Simulation summary

HSE gives orthorhombic (NO₂)SbF₆ (nitronium hexafluoroantimonate) (Cmmm) a calculated minimum vertical gap between the valence and conduction bands of 5.83 eV and a calculated SOC-corrected band gap of 5.75 eV.

r2SCAN+U gives tetragonal Cs₂NpO₄ (cesium neptunate) (I4/mmm) a bulk modulus of 45 GPa.

r²SCAN predicts that a (001)-oriented surface of monoclinic V₄NbTa₃O₂₀ (Pm) has a surface energy per unit area of 0.68 J/m^2.

r²SCAN predicts that rhombohedral Ga₂Zn₃Se₆ (R3) has a V/N of 23.9 Å^3/atom.

vdW-DF-cx gives trigonal Hf₃Se₅ (P31m) (remark: the magnetic order is undecided) a largest local moment of 0.09 μB, a spontaneous magnetization of 0.06 T and a Fermi-level spin polarization magnitude of 10 %.

HSE06, on the structure from r2SCAN predicts that triclinic Gd₂Si₂O₇ (gadolinium pyrosilicate) (P1̄) has a high-frequency dielectric constant of 3.25.

RPA, on RPBE's structures predicts that a (110)-oriented surface of monoclinic BiSnPt (P2/m) has an adsorption energy of OH in the random phase approximation of -0.11 eV, an O adsorption energy (RPA) of 0.55 eV and an atomic oxygen adsorption energy minus OH adsorption energy within the random-phase approximation (RPA) of 0.66 eV.

r2SCAN+rVV10 gives monoclinic Al₇Pd₄Y₃ (C2/m) (spin-unpolarized) an E_form of -0.83 eV atom⁻¹.

GGA-PBEsol gives orthorhombic Zr₆CdN₄ (Cmcm) an E_form of -1.43 eV atom⁻¹.

GGA-PBEsol predicts that monoclinic Co₃FeB₄ (Pm) has a net spin moment of 0.11 μB per atom.

r²SCAN gives monoclinic Bi₂O₆S (C2/c) a calculated VBM–CBM gap of 3.33 eV.

r²SCAN gives 2H-silver gallium oxide a crystal density of 7.27 g/cm3 and a cohesive energy of 4.27 eV atom⁻¹.

r²SCAN predicts that a (112)-oriented surface of tetragonal BeCu₂GeS₄ (I4̄2m) (remark: may be polar) has a surface energy per unit area of 0.55 J/m^2.

r2SCAN+D4 gives MoTe6O6F30 (P-1) a calculated VBM–CBM gap of 3.24 eV.

r2SCAN+rVV10 predicts that cubic AgIrSc₂ (Fm3̄m) has an E_form of -0.69 eV atom⁻¹.

GGA-PBEsol predicts that a (105)-oriented surface of tetragonal Zn₈RhSi₇Sb₁₆ (I4̄) has a surface energy per unit area of 0.61 J/m^2.

r2SCAN+rVV10, with faces that a learned potential relaxed and DFT didn't predicts that Sc4Ge3 (I-43d) (face: (1 0 0)) has a 5 nm particle formation energy from slabs optimized with a machine learning potential rather than DFT of -0.698 eV atom⁻¹.

r²SCAN predicts that tetragonal Sn₄AlPt₁₅ (P4/mmm) has a G-modulus of 73 GPa and an elastic modulus of 198 GPa.

evGW0 from r2SCAN gives Mg2Cd3Se5 (I-4m2) a minimum direct band gap (evGW0) of 2.83 eV.

r²SCAN predicts that a (011̄2)-oriented surface of rhombohedral AgLaO₂ (R3̄m) has an ionisation energy of 4.80 eV.

HSEsol gives tetragonal Ga₁₅ScTe₈Se₃₂ (I4̄) an E_form of -0.55 eV atom⁻¹.

r2SCAN+U gives monoclinic Fe₂K₄O₅ (P2₁/c) a largest local moment of 3.63 μB, a spontaneous magnetization of 0.00 T and a magnetic energy difference ΔE = E_other − EFM (lowest-energy other order) of -200 meV per magnetic atom.

r²SCAN predicts that orthorhombic Cu₂Ba₃O₅ (Immm) has a largest local moment of 0.44 μB, a spontaneous magnetization of 0.00 T and a magnetic energy difference ΔE = E_other − EFM (lowest-energy other order) of -70 meV per magnetic atom.

r²SCAN predicts that a N self-interstitial in cubic InY₃N (Pm3̄m) has a binding energy of a single interstitial N atom of 1.45 eV, a ΔV on adding one N atom of 5.7 Å^3 and a Δμ_tot of the cell upon incorporation of a single N atom of 0.00 μB.